Computed values

Ca3Ag8Zn (space group R3m) by DFT-r2SCAN -> first-neighbor distance r(Ag–Ag) 2.79 Å, closest Ag–Zn contact distance 2.97 Å, closest Ca–Ag contact distance 3.13 Å
Pd7P (space group Aea2) by DFT-r2SCAN -> main component V_zz of the EFG tensor at P -2.37 ×10²¹ V/m², P quadrupolar asymmetry parameter η_Q 0.24
LaMgAl11O19 (space group P63mc) by r²SCAN shifted to the HSE06 gap -> absorption threshold for vertical transitions at α = 1 μm⁻¹ 7.01 eV, calculated onset–gap separation (E_onset − E_gap) 0.14 eV, absorption threshold for vertical transitions at α = 10 μm⁻¹ 7.20 eV, direct absorption coefficient at 589 nm 0.00 per μm, ideal solar conversion efficiency of a 0.5 micron thick PV cell without phonon-assisted absorption 0.0 %
NbRh2Al3 (space group P4/mmm) by DFT-r2SCAN -> energy width ΔE of the hyperbolic window 0.00 eV, avg. Im ε_inter for λ from 800 to 2500 nm 32